Calculated properties

Q: What does PET-OMat-S (machine-learned potential) give for monoclinic Fe4CoNiB4 (space group C2/m) (remark: doubtful: the cell and its end members may not have kept one structure)?
A: The ΔH_mix relative to Fe2NiB2 (Cmmm) and Fe2CoB2 (Cmmm) is -1.215 meV per atom.